First-principles data

With r2SCAN+rVV10, we obtain for Ba2AuCuP2 (space group P-6m2) a calculated band gap of 0.00 eV.
With rVV10, we obtain for HfZrS2Te2 (space group P-3m1) (+1.5% biaxial strain in the (0001) plane, other dimensions held) a density of states within about 0.2 eV of the Fermi level of 0.341 states/eV per atom and a mean in-plane stress, positive in tension of 1.748 GPa.
With r2SCAN, we obtain for Ca2Cu3Si (space group R-3m) a volume of 17.0 Å³ per atom.
With PBEsol, we obtain for Mo5RuPtAl (space group Pmm2) a resistivity at 300 K of 70.9 μΩ cm.
Calculations on Y3LuGaB3 (space group Cm) with PBEsol yield a transverse speed of sound in a polycrystal of 2.922 km/s and an elastic Debye temperature of 368.9 K.
With r2SCAN+rVV10, we obtain for Ta6Cr2MoCo3 (space group Immm) a volume of 14.7 Å³ per atom.
With HSE06, we obtain for rubidium tellurite (space group P321) ((0001)-plane biaxial strain: -1.5%) a calculated smallest direct gap of 4.962 eV, an energy relative to the unstrained cell of 1.826 meV/atom and a mean in-plane stress, positive in tension of -0.841 GPa.
With PET-MAD-S 1.6+D3(BJ) (machine-learned potential), we obtain for Zn2CdTe3 (space group Cmc21) a bulk modulus of 46 GPa.
Calculations on ordered ZnS0.5Se0.5 (space group I-42d) with BLYP (remark: doubtful: the differences between the cells may be largely numerical noise or rounding) yield a lowest optical phonon at the zone centre (negative if imaginary) of 54.68 cm⁻¹.
Calculations on TaNbCu3Al3 (space group P4mm) ((001)-plane biaxial strain: +3%) with r2SCAN+D3(BJ)-ATM yield a density of states within about 0.2 eV of the Fermi level of 0.523 states/eV per atom, an energy relative to the unstrained cell of 16.18 meV/atom and a mean in-plane stress, positive in tension of 5.617 GPa.
Calculations on MgCd2S2Se (space group I-4m2) with PBEsol yield a lowest optical phonon at the zone centre (negative if imaginary) of 47.77 cm⁻¹, a mean lattice thermal conductivity at 300 K of 6.690 W/(m K), a lattice thermal conductivity across the c axis at 300 K of 7.425 W/(m K) and a mean lattice thermal conductivity at 300 K with a single isotope of each element of 6.854 W/(m K).
Calculations on AgAlSnS4 (space group I-4) with r2SCAN+D3(BJ)-ATM+SOC yield a volume of 23.7 Å³ per atom.